{"formula": "a-InGaZnO4 (cooling rate 270 K/ps)", "case": "Zn atom (bonded to 4 O; 2.91 Å from the defect) at interstitial H (charge +1; as a hydroxyl; nearest metals Ga at 2.4 Å, In at 2.6 Å, In at 2.8 Å, Zn at 2.9 Å and Ga at 3.1 Å)", "xc": "LAK on r2SCAN geometries", "remark": "such values missed their lab check; a learned potential made the glass", "QCC C_Q for Zn-67 [MHz]": 25.1}